DFT results

Calculations on a neutral S interstitial (Sᵢ) in monoclinic K₂HSBr (space group No. 11) (supercell of 40 atoms) with DD-RSH-CAM yield a computed widest DOS gap near the Fermi level EF of 5.795 eV and a computed E_gap (HOMO-LUMO) of 5.795 eV.
Calculations on YScIn2N4 (space group P4mm) with r²SCAN yield an effective mass of electrons of 0.34 m_0.
Calculations on a neutral Ba vacancy in BaCdS2 (space group Pnma) (32-atom cell) with GGA-PBEsol (remark: doubtful: the moment doesn't fit the electron count, so bands are partly filled on this k-mesh) yield a net spin magnetic moment per cell of 0.714 μB and a largest atomic spin magnetic moment of 0.129 μB.
Calculations on neutral antisite Te on the Pb sublattice (TePb) (site 3 of 7) in monoclinic Pb₇S₃Se₃Te (space group No. 8) (supercell of 42 atoms) with HSE12+SOC yield a computed widest DOS gap near the Fermi level EF of 0.489 eV and a computed E_gap (HOMO-LUMO) of 0.489 eV.
With r2SCAN+rVV10, we obtain for a Rb-for-Cs substitution (RbCs) in trigonal CsNO₂ (space group No. 152) (1 in every 9 substituted) (remark: doubtful: it includes the strain energy of another functional's geometry) a substitution energy of 0.13 eV.
With HSE, we obtain for neutral antisite Co on the Pd sublattice (CoPd) in delafossite CoPdO₂ (supercell of 28 atoms) a N(E) within ~0.4 eV of EF of 0.096 states/eV per atom, a spin polarization ratio near the Fermi energy of 10.45 %, a net spin magnetic moment per cell of 3.017 μB and a largest atomic spin magnetic moment of 2.518 μB.
With HSE, we obtain for TaRhCu2 (space group I-4m2) a N(E) within ~0.4 eV of EF of 0.461 states/eV per atom.
With HSE, we obtain for the monoclinic In₂Zn₄Zr₃ (010) surface (space group No. 12) (t_film = 6.6 Å) a N(E) within ~0.2 eV of EF of 0.668 states/eV per atom.